B4P2AsSb (Pmm2), at p = 15 GPa
functional: r2SCAN meta-GGA
remark: without LO-TO splitting
ω_max(Γ): 819 cm^-1

Cd2ZnSe3 (P3m1)
functional: HSE06 hybrid DFT
remark: without LO-TO splitting
ω_max(Γ): 218 cm^-1

Cd3Ir2Ag (P4/mmm)
functional: DFT (PBEsol)
remark: without LO-TO splitting
ω_max(Γ): 185 cm^-1

RbKHgP (P63mc), keeping the RbKNaP lattice
functional: PET-OMat-S (machine-learned potential)
remark: without LO-TO splitting
ω_max(Γ): 142 cm^-1

Al2Ag2Se3S (Cm), at p = 2 GPa
functional: r2SCAN meta-GGA
remark: without LO-TO splitting
ω_max(Γ): 394 cm^-1

Nb4GePN2 (P-6m2)
functional: HSE06 hybrid DFT
remark: without LO-TO splitting
ω_max(Γ): 535 cm^-1

Rb2NaCaF6 (Fm-3m), at 6 GPa
functional: HSE06 hybrid DFT
remark: without LO-TO splitting
ω_max(Γ): 470 cm^-1

Os6AlSi (P4/mmm), keeping the Ni6AlSi lattice
functional: r2SCAN meta-GGA
remark: without LO-TO splitting
ω_max(Γ): 498 cm^-1

CuAl (Pm-3m), (001) biaxial strain, ε∥ = +2.4%, ε⊥ = 0
functional: HSE06 hybrid DFT
remark: without LO-TO splitting
ω_max(Γ): 217 cm^-1

InAlWO6 (P-31c), +1% (0001) biaxial strain
functional: r2SCAN meta-GGA
remark: without LO-TO splitting
ω_max(Γ): 818 cm^-1

RbCsS (F-43m)
functional: r2SCAN meta-GGA
remark: without LO-TO splitting
ω_max(Γ): 139 cm^-1

NaGaTe2 (I4/mcm)
functional: r2SCAN meta-GGA
remark: without LO-TO splitting
ω_max(Γ): 230 cm^-1

CaMg2Sb2 (P-3m1), at p = 2 GPa
functional: DFT-LDA
remark: without LO-TO splitting
ω_max(Γ): 259 cm^-1

CaMo2O4 (I41/amd)
functional: BEEF-vdW
remark: without LO-TO splitting
ω_max(Γ): 571 cm^-1

AlSiS (R-3m)
functional: rev-vdW-DF2
remark: without LO-TO splitting
ω_max(Γ): 512 cm^-1

NaScCdCl6 (P3)
functional: BLYP
remark: without LO-TO splitting
ω_max(Γ): 281 cm^-1